First-principles data

r²SCAN ΔSCF on r²SCAN+rVV10 geometries gives a surface Ru atom (bonded to 9 Ru, and to O of the adsorbate; level with the adsorbate-free surface's top heavy atom; one of 2 alike) beside reacted Cr(CO)6 (split into C4CrO4 (on Ru) and 2 × CO (on Ru)) on adsorbate-free Ru(0001) (0.99 nm⁻² coverage) (remark: its lab check passed, but had no case like this; other products may be lower) a Ru 3d5/2 core-level binding energy (CLBE, Fermi-level reference, aligned to one measured peak) of 279.78 eV, a Ru 3d5/2 chemical shift referenced to the substrate's own Ru 3d5/2 line of -0.22 eV, an initial-state contribution to the Ru 3d5/2 core-level shift relative to the substrate peak of -0.17 eV and a final-state contribution to the Ru 3d5/2 core-level shift relative to the substrate peak of -0.05 eV.
PBEsol ΔSCF on r²SCAN+rVV10 geometries gives a surface Ru atom (bonded to 6 Al and 4 Ru, and to Cl of the adsorbate; 0.1 Å above the adsorbate-free surface's top heavy atom; one of 3 alike) beside reacted GeCl4 (split into ClGe (on Ru) and 3 × Cl (on Al and Ru)) on bare RuAl(110) (coverage 1.00 per nm²) (remark: its lab check passed, but had no case like this; its calibration, in a metal, may not carry over; other products may be lower) a Ru 3d5/2 core-level binding energy (CLBE, Fermi-level reference, aligned to one measured peak) of 278.71 eV.